Within r2SCAN, HfTa₃C₂ [P3̄m1] is found to have a width of the hyperbolic energy window of 0.00 eV, a metric chroma (C*) of 3, a L* of 74, an a* (+ red, − green) of 1, a yellowness (b*) of 3 and a lowest plasma energy E_p over electric-field directions of 2.84 eV.
Within r2SCAN, RuCu2Al7 [P4/mnc] is found to have a width of the hyperbolic energy window of 0.00 eV, a metric chroma (C*) of 1, a L* of 80, an a* (+ red, − green) of -1, a yellowness (b*) of 0.0 and a lowest plasma energy E_p over electric-field directions of 2.99 eV.
Within r2SCAN, Sc5Pt2Bi [I4/mcm] is found to have a width of the hyperbolic energy window of 0.00 eV, a metric chroma (C*) of 10.8, a L* of 69, an a* (+ red, − green) of 10, a yellowness (b*) of -3 and a lowest plasma energy E_p over electric-field directions of 1.68 eV.
CaCdSn [P6̄2m] was studied in r2SCAN, where its width of the hyperbolic energy window equals 0.00 eV, its metric chroma (C*) equals 3, its L* equals 82, its a* (+ red, − green) equals 1, its yellowness (b*) equals 3 and its fraction of incident solar radiation absorbed by a flat surface equals 43 %.
Within r2SCAN, Zr₄Zn₂O [C2/m] is found to have a width of the hyperbolic energy window of 0.00 eV, a metric chroma (C*) of 4, a L* of 77, an a* (+ red, − green) of -1, a yellowness (b*) of 4 and a lowest plasma energy E_p over electric-field directions of 2.44 eV.
Ni3Ti-type TiPd₃ was studied in r2SCAN, where its width of the hyperbolic energy window equals 0.00 eV, its metric chroma (C*) equals 3, its L* equals 85, its a* (+ red, − green) equals 1, its yellowness (b*) equals 2 and its lowest plasma energy E_p over electric-field directions equals 2.28 eV.
Within r2SCAN+rVV10, ordered TbTe₀.₂₅S₀.₇₅ [P6₃/mmc] is found to have a width of the hyperbolic energy window of 0.00 eV, a metric chroma (C*) of 31, a L* of 84, an a* (+ red, − green) of -3, a yellowness (b*) of 31.2 and a lowest plasma energy E_p over electric-field directions of 1.79 eV.
Within r2SCAN, TiZnGa₂ [P4/mmm] is found to have a width of the hyperbolic energy window of 0.00 eV, a metric chroma (C*) of 3, a L* of 78, an a* (+ red, − green) of -3, a yellowness (b*) of 0.0 and a lowest plasma energy E_p over electric-field directions of 5.22 eV.
Within r2SCAN, Mo₅As₄ [I4/m] is found to have a width of the hyperbolic energy window of 0.00 eV, a metric chroma (C*) of 3, a L* of 75, an a* (+ red, − green) of 3, a yellowness (b*) of 0.0 and a lowest plasma energy E_p over electric-field directions of 2.40 eV.
Si2TeSe [Pm] was studied in r2SCAN+rVV10, where its width of the hyperbolic energy window equals 0.00 eV, its metric chroma (C*) equals 3, its L* equals 80, its a* (+ red, − green) equals -1, its yellowness (b*) equals 3 and its fraction of incident solar radiation absorbed by a flat surface equals 49 %.
Hg₃Te₂Se [Imm2] was studied in r2SCAN+rVV10, where its width of the hyperbolic energy window equals 0.00 eV, its metric chroma (C*) equals 7, its L* equals 68, its a* (+ red, − green) equals 1, its yellowness (b*) equals 7 and its fraction of incident solar radiation absorbed by a flat surface equals 65 %.
Within r2SCAN, YMg₁₂ [I4/mmm] is found to have a width of the hyperbolic energy window of 0.00 eV, a metric chroma (C*) of 2, a L* of 92, an a* (+ red, − green) of 0.00, a yellowness (b*) of -2 and a lowest plasma energy E_p over electric-field directions of 4.04 eV.
Within r2SCAN+rVV10, SrBiSb [P21/m] is found to have a width of the hyperbolic energy window of 0.00 eV, a metric chroma (C*) of 4, a L* of 78, an a* (+ red, − green) of 2, a yellowness (b*) of 4 and a lowest plasma energy E_p over electric-field directions of 0.88 eV.
Y₂SbSe [Pmmn] was studied in r2SCAN, where its width of the hyperbolic energy window equals 0.00 eV, its metric chroma (C*) equals 8, its L* equals 59, its a* (+ red, − green) equals -3, its yellowness (b*) equals -8 and its lowest plasma energy E_p over electric-field directions equals 3.84 eV.
Within r2SCAN, Li₄Pd₃ [I4/mmm] is found to have a width of the hyperbolic energy window of 0.00 eV, a metric chroma (C*) of 3, a L* of 79, an a* (+ red, − green) of 1, a yellowness (b*) of 2 and a lowest plasma energy E_p over electric-field directions of 5.45 eV.
Within r2SCAN, Fe6CoAl [P4/mmm] is found to have a width of the hyperbolic energy window of 0.00 eV, a metric chroma (C*) of 2, a L* of 79, an a* (+ red, − green) of -1, a yellowness (b*) of 2 and a lowest plasma energy E_p over electric-field directions of 5.38 eV.
Mo₃Pd₂N [P4₁32] was studied in r2SCAN, where its width of the hyperbolic energy window equals 0.00 eV, its metric chroma (C*) equals 1, its L* equals 84.6, its a* (+ red, − green) equals 1, its yellowness (b*) equals 1 and its lowest plasma energy E_p over electric-field directions equals 1.48 eV.
MnCoGa [I4mm] was studied in r2SCAN, where its width of the hyperbolic energy window equals 0.00 eV, its metric chroma (C*) equals 5, its L* equals 73, its a* (+ red, − green) equals -3, its yellowness (b*) equals -4 and its lowest plasma energy E_p over electric-field directions equals 5.74 eV.
NbCo₂B [P2₁/c] was studied in r2SCAN, where its width of the hyperbolic energy window equals 0.00 eV, its metric chroma (C*) equals 1, its L* equals 80, its a* (+ red, − green) equals 0.00, its yellowness (b*) equals 0.0 and its lowest plasma energy E_p over electric-field directions equals 1.12 eV.
Y4CoCu3 [Pmm2] was studied in r2SCAN, where its width of the hyperbolic energy window equals 0.00 eV, its metric chroma (C*) equals 8, its L* equals 80, its a* (+ red, − green) equals -1, its yellowness (b*) equals 7 and its lowest plasma energy E_p over electric-field directions equals 2.23 eV.
Within r2SCAN, ThOs2Si2 [I4/mmm] is found to have a width of the hyperbolic energy window of 0.00 eV, a metric chroma (C*) of 3, a L* of 69, an a* (+ red, − green) of -2, a yellowness (b*) of -1 and a lowest plasma energy E_p over electric-field directions of 3.64 eV.
Ti₃GaC₄ [Pm3̄m] was studied in r2SCAN, where its width of the hyperbolic energy window equals 0.00 eV, its metric chroma (C*) equals 6, its L* equals 76, its a* (+ red, − green) equals -3, its yellowness (b*) equals -5 and its lowest plasma energy E_p over electric-field directions equals 4.95 eV.